Computed values

r²SCAN predicts that Ag2FeSn3Se8 in No. 166 has a magnetic moment per atom of 0.00 μB per atom. r²SCAN predicts that CeRu2SiC in No. 63 has a magnetic moment per atom of 0.00 μB per atom. r2SCAN+U gives Rb2KPuO5 in Immm a magnetic moment per atom of 0.00 μB per atom. r²SCAN predicts that Cu3Pt3S8 in No. 166 has a magnetic moment per atom of 0.00 μB per atom. r²SCAN gives SrCuPu2N4 in No. 63 a magnetic moment per atom of 0.88 μB per atom. r²SCAN predicts that TiCr in No. 194 has a magnetic moment per atom of 0.00 μB per atom. r2SCAN+U+rVV10 gives RbMnSbI6 in No. 149 a magnetic moment per atom of 0.00 μB per atom. r²SCAN predicts that Cs2TcOF5 in I4mm has a magnetic moment per atom of 0.22 μB per atom.